Within DFT-PBEsol, a slab cut parallel to the (100) plane of In₆Al (roughly 12 Å in thickness, outermost In sites occupied by Sn) (remark: doubtful) is found to have a DOS near EF (about ±0.2 eV) of 0.398 states/eV per atom. The (10-10) surface of breithauptite (NiSb) (P63/mmc) (10.2 Å film) was studied in DFT (r2SCAN), where its DOS near EF (about ±0.2 eV) equals 0.603 states/eV per atom.